Computed values

| crystal | symmetry | method | calculated bandgap energy [eV] |
|---|---|---|---|
| CuInS3Zr | P2_1/m | r²SCAN | 0.6 |
| BeCl4InRb | P2_1/m | r2SCAN+rVV10 | 4.1 |
| Na3O6Pu | P2_1/c | HSE06 | 2.5 |
| Rb3ScNp2O9 | P-3m1 | HSE06 | 3.4 |